First-principles data

SrB2O4 (space group Cccm) was studied in r²SCAN, where its static k value equals 7.7. Ba2SeH2 (space group I4/mmm) was studied in r2SCAN+D3(BJ), where its static k value equals 12.3. GaAl4P5 (space group I-4) (+1% biaxial strain in the (110) plane, other dimensions held) was studied in GGA-PBEsol, where its static k value equals 11.1. RbKLi2Se2 (space group No. 99) (under biaxial strain of -3% in the (110) plane) was studied in r²SCAN, where its static k value equals 7.5. CdBeZn2S4 (space group P3m1) (+6.75% shear strain between [1-100] and [0001]) was studied in r²SCAN, where its static k value equals 8.7. Na2YSbSe4 (space group No. 10) was studied in GGA-PBEsol, where its static k value equals 29.0. Within r²SCAN, RbKCaH4 (space group No. 107) (applied [001]–[100] shear of +3.6%) is found to have a static k value of 10.8. Be3CdSe2Te2 (space group No. 160) was studied in GGA-PBEsol, where its static k value equals 9.3. Within r²SCAN, Al2SiO5 (space group No. 63) is found to have a static k value of 11.3. Measurements on Al2SiO5 (sillimanite, Pnma) find a static permittivity of 9.29. Within PBEsol+D3(BJ), MgHgO2 (space group R-3m) is found to have a static k value of 8.7. Within GGA-PBEsol, KMgTlF4 (space group I4mm) is found to have a static k value of 14.1. β-digallium triselenide (space group No. 9) was studied in r²SCAN, where its static k value equals 10.5. Within r²SCAN, Rb2TeS2 (space group No. 36) ((001) plane strained biaxially by +3%, remaining dimensions unchanged) is found to have a static k value of 8.9. Within r²SCAN, magnesium indium sulfide (space group No. 121) is found to have a static k value of 8.2. Within GGA-PBEsol, Ba2Ag5LaSe5S (space group No. 8) ((010) plane strained biaxially by +1%, remaining dimensions unchanged) (remark: doubtful) is found to have a static k value of 16.2. Within r²SCAN, Zn3In2Se6 (space group R3) is found to have a static k value of 10.3. GaAl3P3Sb (space group No. 25) was studied in r²SCAN (remark: doubtful), where its static k value equals 10.8. Sc3Y2GaN6 (space group No. 156) was studied in GGA-PBEsol, where its static k value equals 37.2. Within GGA-PBEsol, LaInF6 (space group No. 225) (under biaxial strain of -1% in the (001) plane) is found to have a static k value of 6.6. Within r²SCAN, BiGaSO6 (space group P312) (remark: doubtful: two programs disagree under PBEsol) is found to have a static k value of 39.5. MgCd2S3 (space group No. 164) (under biaxial strain of +4.5% in the (0001) plane) was studied in GGA-PBEsol, where its static k value equals 34.9. Within r²SCAN, CsCP (space group No. 160) is found to have a static k value of 4.5. Within r²SCAN, Sr2AlVO6 (space group Fm-3m) is found to have a static k value of 40.2. Ag3NbSe2Te2 (space group No. 35) was studied in GGA-PBEsol, where its static k value equals 7.5. Ba2TlVO6 (space group No. 87) was studied in r²SCAN (remark: doubtful), where its static k value equals 90.3. Within GGA-PBEsol, Sc2PbTiO6 (space group No. 146) ((0001) plane strained biaxially by +3.6%, remaining dimensions unchanged) is found to have a static k value of 46.1. LiSb3O4Cl2 (space group No. 38) was studied in r²SCAN, where its static k value equals 38.6. Within r²SCAN, Ca2P2O7 (space group C2/m) is found to have a static k value of 7.2. Experiment gives Ca2P2O7 (α, P21/c) a static permittivity of 7.8 (ceramic, microwave frequency). CdHgZn2S4 (space group No. 8) (+1.5% [010] uniaxial strain) was studied in GGA-PBEsol (remark: doubtful), where its static k value equals 11.5. K2SrTa2O7 (space group No. 139) was studied in r2SCAN+D3(BJ), where its static k value equals 38.6. Cd2SnSiP4 (space group No. 82) was studied in GGA-PBEsol (remark: doubtful), where its static k value equals 14.5. Within r²SCAN, Bi4O7 (space group No. 2) (under biaxial strain of -2% in the (001) plane) is found to have a static k value of 34.3.